Calculated properties

Task: estimate the PBE+D3(BJ) result for the neutral iodine vacancy (VI) (site 1 of 2) in orthorhombic Sb2SSeI2 (Pmn21, No. 31) (24 atoms/cell) (remark: doubtful).
Answer: net spin moment of the cell 0.332 μB and largest spin moment on one atom 0.047 μB

Q: What does rev-vdW-DF2 give for a neutral tungsten-on-selenium antisite defect (WSe) (site 2 of 4) in trigonal WSSe (P3m1, No. 156) (36 atoms/cell) (remark: doubtful: the moment doesn't fit the electron count, so bands are partly filled on this k-mesh)?
A: The net spin moment of the cell is 0.730 μB and the largest spin moment on one atom is 0.282 μB.